Calculated properties

r2SCAN+rVV10 gives the reaction MoOCl4 → MoCl4* + O* at a full inhibitor layer of acetylacetone (enol) (bound by Hacac → C5H7O2* + ½ H2; 3.3 per nm²) on bare molybdenum(110) (cell footprint 1.54 nm²) (remark: not checked against measurements; other bonds change too; the inhibitors move aside, over an unknown barrier) a reaction energy (from the separated reactants to the adsorbed products) of -1.61 eV.
optB88-vdW//rev-vdW-DF2 gives CH2C(O)CHCC(CC)CC* → CH2C(O)CHCC(C)CC* + C* on Ru(10-11) (remark: not checked against measurements) a reaction energy (each species adsorbed separately) of -0.64 eV.
HSE06-D3(BJ)//r2SCAN+rVV10 predicts that the reaction Ru(dmbd)(CO)3 → Ru(dmbd)(CO)2* + CO (Ru(dmbd)(CO)3 = tricarbonyl(2,3-dimethylbutadiene)ruthenium) at a full inhibitor layer of (dimethylamino)trimethylsilane (bound by SiMe3(NMe2) + H* → SiC3H9* + C2H7N; 2.8 per nm²), less one molecule per cell, on amorphous SiO2 surface bearing 4.1 OH groups per nm² (cell footprint 1.45 nm²) (remark: not checked against measurements; a spectator ligand has slipped on or left its metal; one patch of a glass that a learned potential made; the slab has a lower form) has a reaction energy (from the separated reactants to the separated products) of 1.72 eV.